Simulation summary

Formula	Symmetry	Method	Result
cubic ZrCoP	F-43m, no. 216	PBE	C44 77.80 GPa; Poisson's ratio (Voigt–Reuss–Hill average) 0.287; isotropic aggregate VP 6.554 km/s; aggregate shear-wave velocity VS 3.583 km/s; ΘD (elastic) 477.8 K
hexagonal Cr4ZnSiC2	P-6m2, no. 187	SevenNet-l3i5 (machine-learned potential)	C44 44.04 GPa